Task: estimate the HSE06 on r2SCAN geometries result for an O atom (bonded to 3 In and 1 Zn; 3.35 Å from the defect) at an O vacancy holding two H (charge 0; as two H on metals; the missing O was bonded to 3 In; nearest metals In at 2.0 Å, In at 2.1 Å, In at 2.3 Å, In at 2.8 Å and In at 3.3 Å) in a-InZnO (In:Zn = 5:1) (remark: such values missed their lab check; a learned potential made the glass; the sign means little, as η is near 1).
Answer: ¹⁷O QCC (C_Q) 2.27 MHz

Q: What does LC-ωPBE-D3(BJ)/SMD//B3LYP-D4 give for the aqueous-phase hydrolysis of the Si-O linkage by H₃O⁺ in the Si(OH)₃-OSiF₃ cluster representing SiO₂ (associative pathway, 3 additional explicit waters, etchant concentration 1 mol/L) (remark: this method missed its lab check; probably too high, as the hydronium must stay beside the bond)?
A: The Gibbs energy of activation at 25 °C taken as the largest increase from the reactants or any preceding minimum is 79.7 kJ mol⁻¹ and the log10(k_Eyring/s⁻¹) per bond at 25 °C with 1 mol/L etchant is -1.2.

Task: estimate the r2SCAN meta-GGA result for IrCaSi₃ in I4mm (r2SCAN-optimized geometry).
Answer: mean Fermi velocity v_F 6.33 ×10⁵ m/s

Q: What does RPBE//rev-vdW-DF2 give for the reaction MoO2Cl* → MoO2* + Cl* on Si-terminated hexagonal MoSi2(10-11) (remark: this method puts whole depositions too far uphill)?
A: The Δ_rE for separately adsorbed species is 0.14 eV.

Q: What does rev-vdW-DF2//r2SCAN+rVV10 give for the reaction SiH2Cl2(g) → SiHCl2* + H* (dissociative adsorption) at the two atoms of one dimer (bare Si and bare Si) on clean Si(001)-(2×1) surface with a nearby Ga atom in the nearest equivalent top site without a bond to the reaction site (surface cell area 2.36 nm²) (remark: r2SCAN+rVV10 missed its lab check on barriers)?
A: The energy barrier measured from the adsorbed state is 0.42 eV, the ΔE_TS with reactants at infinite separation as reference is -0.14 eV, the reverse reaction barrier is 2.05 eV and the maximum uphill energy along the reaction pathway, from any state to any later one is 0.42 eV.

Task: estimate the harmonic transition-state theory on RPBE//rev-vdW-DF2 result for the surface reaction SiH₃CH₃(a) → CH₃(a) + SiH₃(a) over Ni-terminated Ni₂Si(100) (δ phase, axes b < a < c) (remark: it probably has a faster way to split; an earlier saddle may be higher).
Answer: log10(k_f/s⁻¹) at 200 °C 1.2, log10(k_f/s⁻¹) at 300 °C 3.2, log10(k_f/s⁻¹) at 400 °C 4.6, log10 of the reverse rate constant in s⁻¹ at 300 °C, per site at unit coverages 5.4 and log10 of the reaction probability per gas-surface collision at 300 °C -4.3

Task: estimate the PBEsol at r2SCAN's lattice result for a complex of a F interstitial defect and N on a lattice site (Fᵢ–N_Si) in Si (charge 0, C1 but nearly Cs symmetry, local vibrational mode: the 2nd highest of 3).
Answer: harmonic wavenumber for a supercell of 64 lattice sites with single-k-point sampling 680 cm^-1

Task: estimate the PBEsol on r2SCAN geometries result for substitutional gallium on an tantalum site in a-Ta₃₆Si₁₄N₅₀ (mean of the per-site values) (remark: not checked against measurements; a learned potential made the glass; only 1 site gave a value).
Answer: E_sub with μ_Ga and μ_Ta set to the bulk elements 1.44 eV

Q: What does ωB97M-V//r2SCAN+rVV10 give for the reaction Mg* + 2 HCl(g) + NH3(g) → Mg vacancy holding 2 H + MgCl2(NH3)(g) at a top Mg atom (originally bonded to 5 O) on MgO(100) at zero adsorbate coverage (surface unit cell of 1.41 nm²) (remark: not checked against measurements)?
A: The overall reaction energy per atom removed is -0.19 eV.

Task: estimate the r2SCAN meta-GGA result for a vacant oxygen site near the boundary between the Al₂O₃ overlayer and arsenic-terminated In₀.₅Ga₀.₅As(001) (5.2 Å into the amorphous Al2O3 from interface 1, the upper As-terminated (001) face of In0.5Ga0.5As against Al2O3, total charge +1, reaction: H in the O vacancy → the vacancy + H on a nearby anion) (remark: one path at one site in one model; the products have a lower arrangement; not checked against measurements).
Answer: activation energy of the reverse reaction 0.14 eV and energy of reaction (final minus initial state) 3.07 eV

Task: estimate the r2SCAN+rVV10 result for InSe monolayer, free-standing, with one top-side Se point vacancy and one Ni atom (remark: not checked against measurements).
Answer: ΔE‡ for passage through the sheet from the most stable site 2.29 eV

Task: estimate the HSEsol result for a substitutional In impurity at the Sn site (In_Sn) in rutile SnO₂ (lowest-energy configuration for each charge state) (remark: the supercell may bias an open shell's anisotropy; not checked against measurements).
Answer: dE_f/dε_∥ ((001) biaxial strain, tension positive, charge state +1, E_F = E_VBM) -92 meV/% and formation energy strain slope, uniaxial tension ∥ [100], q = +1, E_F − E_VBM = 0 -18 meV/%